First-principles data

Compound	Symmetry	System	Method	Remark	Distance from the Ce atom to its nearest neighbour, O (charge +2) [Å]	Displacement of the Ce atom from the lattice site (charge +2) [Å]	Distance from the Ce atom to its nearest neighbour, O (charge +1) [Å]	Displacement of the Ce atom from the lattice site (charge +1) [Å]	Distance from the Ce atom to its nearest neighbour, O (charge 0) [Å]	Displacement of the Ce atom from the lattice site (charge 0) [Å]
HfZrO4	Cmmm	Ce on Hf's site	DD-RSH-CAM	this charge state isn't settled	2.09	0.51	2.12	0.20	2.20	0.00